Calculated properties

W4Rh (space group No. 87) was studied in HSE06, where its computed electronic band gap equals 0.00 eV.
Within PBEsol, Cu2NiSiO4 (space group No. 10) (ε_[001] = +0.8%, uniaxial) is found to have a min. optical phonon freq. at Γ (imag. as negative) of 85.50 cm⁻¹.
Within B1WC, KYTe2 (space group No. 160) is found to have a computed minimum direct band gap of 2.953 eV.
Au2SnGeTe4 (space group No. 42) (in the unit cell of Ag2SnGeTe4) was studied in PBEsol, where its computed electronic band gap equals 0.00 eV.
Hf2ZrSe4Te2 (space group No. 156) was studied in r2SCAN+rVV10, where its bulk elastic modulus equals 31 GPa.
Within r²SCAN, CoCu4Sn (space group No. 216) (remark: not the ground state; doubtful) is found to have a net magnetic moment μ of 0.33 μB/atom.
Na2SnGeI6 (space group R3) was studied in HISS, where its directionally averaged hole effective mass (harmonic mean) equals 0.403 m₀, its G_VRH equals 3.68 GPa, its Hill-averaged Young's modulus equals 9.34 GPa, its single-crystal elastic constant C11 equals 11.45 GPa, its single-crystal elastic constant C12 equals 5.09 GPa and its single-crystal elastic constant C13 equals 4.59 GPa.
Within r²SCAN, NaBiSe2 (space group No. 166) is found to have an a of 4.199 angstrom, a unit cell dimension c of 21.15 angstrom, a volumetric mass density of 6.015 g/cm3 and a mean nearest-neighbour distance of 2.977 angstrom. As measured, NaBiSe2 (NaCl type, disordered cations, Fm-3m) has a density of 6.4 g/cm³ (powder, pycnometer).
TiPt2Se6 (space group No. 164) (at p = 6 GPa) was studied in HISS, where its computed electronic band gap equals 0.00 eV.
Mg2Zn3CdSe4Te2 (space group No. 8) was studied in HSE06, where its highest phonon frequency at q = 0 for the cell used in the calculation equals 317.4 cm⁻¹ and its ΔH_mix relative to MgZn2Se2Te (P3m1) and MgCd2Se2Te (P3m1) equals 2.302 meV atom⁻¹.
LuAP (space group No. 167) was studied in HSE06, where its computed electronic band gap equals 6.97 eV.
Within r²SCAN, Mg2HgZn2Se5 (space group No. 119) (at p = 1.5 GPa) (remark: without LO-TO splitting) is found to have a highest optical phonon frequency at Γ of 344 cm⁻¹.